Simulation summary

Formula  System  Theory  Remark  Stable charge state at the Si VBM [e]  q(E_F = E_C), Si [e]
N on Si's site near the interface of nitrided SiO2 on Si(001)  4.2 Å on the silicon side of interface no. 1  TASK  one site in one model; shallow levels aren't counted  0.00  -1
Si4O5N2 on Si(001)  Si dangling bond (backed by three Si, a centre of the Pb family) with added O near the interface, 0.9 Å into the Si from interface 1  HISS  one site in one model; shallow levels aren't counted; a lower structure may be missing; the passivant also bonds to other atoms; its rebonding leaves an atom further out short of a bond  1  -1